Calculated properties

Q: What does r2SCAN give for monoclinic Cr1 Mg1 O6 Pu1 in P2₁/c?
A: The formation energy from the elements is -2.52 eV/atom.

Q: What does r2SCAN give for orthorhombic Co3 Si1 in Cmcm?
A: The formation energy from the elements is -0.23 eV/atom.

Q: What does r2SCAN+rVV10 give for monoclinic Ag1 Hf1 Li1 Te3 in P2₁/m?
A: The formation energy from the elements is -0.77 eV/atom.

Q: What does r2SCAN+rVV10 give for trigonal Ag1 Br6 Li1 Ru1 in P3̄1c?
A: The formation energy from the elements is -0.67 eV/atom.

Task: estimate the r2SCAN+rVV10 result for orthorhombic Bi1 In1 La4 N1 in Cmcm.
Answer: formation energy from the elements -1.03 eV/atom

Q: What does r2SCAN give for Ba8RhPd5 in I-4?
A: The formation energy from the elements is -0.45 eV/atom.

Q: What does r2SCAN give for tetragonal Ga2 Mn1 in P4/mmm?
A: The formation energy from the elements is -0.16 eV/atom.

Task: estimate the r2SCAN result for Ca2PtZn in P4/mmm.
Answer: formation energy from the elements -0.59 eV/atom

Task: estimate the r2SCAN result for rhombohedral Al4 La1 Nd3 O12 in R32.
Answer: formation energy from the elements -3.58 eV/atom

Task: estimate the r2SCAN+rVV10 result for orthorhombic Ag1 Br3 Hg1 in Cmc2₁.
Answer: formation energy from the elements -0.47 eV/atom

Q: What does r2SCAN give for triclinic NaCm(SO₄)₂ in P1̄?
A: The formation energy from the elements is -2.19 eV/atom.

Task: estimate the r2SCAN result for cubic Cs4 O12 Pa3 U1 in Im3̄m.
Answer: formation energy from the elements -3.25 eV/atom

Task: estimate the r2SCAN result for Nb2ZnIn in P4/mmm.
Answer: formation energy from the elements -0.10 eV/atom

Task: estimate the r2SCAN+rVV10 result for monoclinic Mg1 Na4 Si2 Te6 in C2.
Answer: formation energy from the elements -0.79 eV/atom

Task: estimate the r2SCAN result for orthorhombic Ag1 Si2 Sr6 in Immm.
Answer: formation energy from the elements -0.28 eV/atom

Q: What does r2SCAN+U+rVV10 give for orthorhombic Cl2 Mn1 O1 Sn1 in Cmcm?
A: The formation energy from the elements is -1.47 eV/atom.

Task: estimate the r2SCAN result for tetragonal C1 Mn2 Sc2 Si2 in I4/mmm.
Answer: formation energy from the elements -0.56 eV/atom

Q: What does r2SCAN+rVV10 give for hexagonal Bi2 Ca3 Pd1 Sn3 in P6̄2m?
A: The formation energy from the elements is -0.68 eV/atom.

Q: What does r2SCAN+rVV10 give for Cs2Sn2O3 in I213?
A: The formation energy from the elements is -1.63 eV/atom.

Q: What does r2SCAN give for rhombohedral Ag1 F3 Zn1 in R3̄?
A: The formation energy from the elements is -2.00 eV/atom.

Task: estimate the r2SCAN result for orthorhombic Ni5 Si1 Y3 in Imma.
Answer: formation energy from the elements -0.48 eV/atom

Task: estimate the r2SCAN result for hexagonal Cu1 Mg1 P1 in P6₃mc.
Answer: formation energy from the elements -0.46 eV/atom

Task: estimate the r2SCAN result for orthorhombic Ga2 Ge1 La2 in Cmcm.
Answer: formation energy from the elements -0.87 eV/atom

Q: What does r2SCAN give for La2Pd4InP3 in P-4m2?
A: The formation energy from the elements is -0.99 eV/atom.

Q: What does r2SCAN+rVV10 give for monoclinic Cl6 Sc1 U1 in C2/m?
A: The formation energy from the elements is -2.34 eV/atom.

Q: What does r2SCAN+U give for monoclinic Cu3 Fe2 O18 Se6 in P2₁/c?
A: The formation energy from the elements is -1.03 eV/atom.

Task: estimate the r2SCAN result for tetragonal Co1 Mn2 N2 in I4/mmm.
Answer: formation energy from the elements -0.39 eV/atom

Task: estimate the r2SCAN+U result for monoclinic Ca7 Mn5 O24 Sr1 Ti3 in Cm.
Answer: formation energy from the elements -2.87 eV/atom

Q: What does r2SCAN give for tetragonal Ga1 Ge1 Pt2 Y1 in P4/nmm?
A: The formation energy from the elements is -0.97 eV/atom.

Task: estimate the r2SCAN+rVV10 result for monoclinic Br3 Y2 in C2/m.
Answer: formation energy from the elements -1.76 eV/atom

Task: estimate the r2SCAN result for Nb2O2(SO4)3 in Pna21.
Answer: formation energy from the elements -1.87 eV/atom

Q: What does r2SCAN+U give for MnCr3P6Te2O24 in P1?
A: The formation energy from the elements is -2.16 eV/atom.